Q: What does DFT (PBEsol) give for LiZn2GaS4 (I-42m, no. 121) (ε_biax = -2.4% in the (100) plane)?
A: The volume is 18.9 Å³ per atom.

Q: What does HSE12s give for Mg2SiO4 (P-3m1, no. 164) (uniaxial [1-100] strain of -0.75%)?
A: The onset of strong absorption (10 per μm) is 8.132 eV, the reflectance at 589 nm is 5.188 %, the refractive index at 589 nm is 1.590, the extinction coefficient at 589 nm is 0.000, the refractive index at 193 nm is 1.722 and the extinction coefficient at 193 nm is 0.000.
Measurements on unstrained Mg2SiO4 (forsterite) find a refractive index of 1.67 (at 589 nm, single value for birefringent crystal).